{"formula": "an O vacancy with added F near the interface of amorphous Al2O3 on amorphous SiO2", "case": "2.6 Å into the amorphous Al2O3 from interface 1", "xc": "r²SCAN", "remark": "one site in one model; a metastable level in HSE06; the glass itself may hold the carrier; the same calculation in HSE06 missed its lab check", "defect level (+1/0) above E_V of a-Al2O3 [eV]": 4.09}